First-principles data

At the PBE+D3(BJ) level, a sheet of GaS shows a conduction band minimum below the vacuum level of 3.77 eV.